Simulation summary

pseudomorphic Pd on bare c-TaN(100); r2SCAN+rVV10 (remark: this method missed its lab check on wetting; this method wrongly makes the bulk metal magnetic; depends on the slab's thickness, as the crystal is unstable; includes a change of the substrate itself; a soft, vacancy-free slab, unlike the real crystal; the slab's layers can slide, which moves energies by 0.2 eV); energy per atom to add monolayer 1 from the unstrained bulk metal (negative if it wets) 0.16 eV; change in surface energy from the first monolayer, against the bulk metal 0.26 J/m²